DFT results

r2SCAN+rVV10 gives a neutral Ca atom on Ga's site in hydrogen-terminated GaN(000-1) surface (0.75 ML H coverage, 1.05 nm² surface cell) (remark: the polar slab has an unscreened field) a ⟨d(Ca–host)⟩ for Ca in atomic layer 2 of 2.25 angstrom and a d_avg of the Ca–host bonds with Ca in atomic layer 6 of 2.22 angstrom.